Calculated properties

* ZnVO3F (No. 31): r2SCAN+rVV10 density 4.90 g/cm³, energy above competing phases 61 meV/atom, cohesive energy 5.05 eV/atom
* ZnInAlSnN4 (Pc): a fit to the RPA's screening (on r2SCAN's bands) inverse range of the screening 1.36 Å⁻¹
* magnesium bismuth iodide (Mg2BiI) (No. 156): r2SCAN+rVV10 net moment 0.00 μB per atom
* lanthanum ytterbium aluminum bromide (La2YbAlBr3) (No. 123): DFT-HSE06 theoretical band gap 0.00 eV
* AgAlSiSe4 (No. 82): DFT-HSE06 complexity factor of the holes in HSE06 3.2, hole mass in HSE06, in the lightest direction 1.39 mₑ, hole mass in HSE06, in the heaviest direction 1.98 mₑ, least vertical distance from the holes' band to the next, near its edge, in HSE06 0.02 eV, assured complexity factor of the holes in HSE06 3.2, assured density-of-states mass of the holes in HSE06 3.38 mₑ
* lanthanum copper phosphide (La3Cu3P4) (No. 12), nonmagnetic calculation: DFT-r2SCAN volume 20.7 Å³ per atom
* Ba4In2Te2S5 (P4/mbm): DFT-HSE06 theoretical least direct gap 2.94 eV, theoretical band gap with spin-orbit coupling 2.75 eV
* Mg(CN)2 (No. 215): DFT-r2SCAN density 1.07 g/cm³, energy above competing phases 458 meV/atom, cohesive energy 5.45 eV/atom
* SnSO4 (stannous sulfate) (No. 62): DFT-HSE06 theoretical least direct gap 5.47 eV
* sodium scandium tin nitride (NaScSnN2) (No. 186): DFT-HSE06 theoretical least direct gap 2.05 eV
* rubidium scandium telluride (RbScTe2) (No. 164): r2SCAN+rVV10 energy of formation -1.46 eV per atom
* Sr23Si8XeO40 (No. 75): DFT-r2SCAN shear modulus 50 GPa, Young's modulus 123 GPa
* cubic perovskite CsCdF3 (Pm-3m): a fit to the RPA's screening (on r2SCAN's bands) inverse range of the screening 1.41 Å⁻¹
* AgSbO3 (silver antimonate) (No. 12), (001) surface: DFT-r2SCAN surface energy 0.37 J/m²
* BaLa3Sb3 (R3c): r2SCAN+rVV10 volume 34.1 Å³ per atom
* MoZn4In8Sn3Sb15Te (No. 6): r2SCAN+rVV10 net moment 0.09 μB per atom
* scandium indium boride (ScInB) (No. 164), (0001) surface: DFT-r2SCAN surface energy 0.51 J/m²
* ordered Hf0.4Zr0.6Ge (No. 139): DFT-r2SCAN theoretical band gap 0.00 eV
* ThRu3 intermetallic (No. 194): DFT-r2SCAN (remark: the magnetic order is undecided) net moment 0.14 μB per atom
* barium scandium silicide (BaScSi3) (No. 191), (11-20) surface: r2SCAN+rVV10 surface energy 0.78 J/m²
* sodium molybdenum selenide (Na2Mo3Se4) (No. 2), (001) surface: DFT-r2SCAN (remark: may be polar) surface energy 0.53 J/m²
* Ba4V2O8Te (No. 12), (001) surface: DFT-r2SCAN surface energy 0.22 J/m²
* SnSe2 (Fdd2): r2SCAN+rVV10 energy of formation -0.36 eV per atom [measured: SnSe2 (P-3m1): formation enthalpy = -124.7 kJ/mol (298 K)]
* cesium rubidium magnesium bromide (CsRb3MgBr6) (No. 167): r2SCAN+rVV10 shear modulus 8.3 GPa, Young's modulus 21.3 GPa
* Li2SiTeSe2 (Cmc21): HSE06+D3 theoretical least direct gap 3.01 eV, theoretical band gap with spin-orbit coupling 2.68 eV, density 3.89 g/cm³, energy above competing phases 22 meV/atom
* ordered CoGa0.5Al0.5 (No. 225): r2SCAN+rVV10 shear modulus 121 GPa, Young's modulus 297 GPa
* ZrSnSeS2 (No. 62): DFT-HSE06 theoretical band gap 1.25 eV
* HfTe2 (P63mc): r2SCAN+D4 bulk modulus 23 GPa
* TcSn16Ge8Si7 (P-4): DFT-r2SCAN theoretical band gap 0.00 eV
* magnesium hafnium tantalum oxide (Mg3HfTa6O20) (No. 65): DFT-HSE06 volume 11.5 Å³ per atom
* InNbMoO7 (P21/m), (001) surface: r2SCAN+rVV10 semilocal ionisation energy 8.51 eV, semilocal electron affinity 6.89 eV
* calcium aluminum arsenide (Ca3AlAs3) (No. 62), (100) surface: DFT-r2SCAN surface energy 0.54 J/m²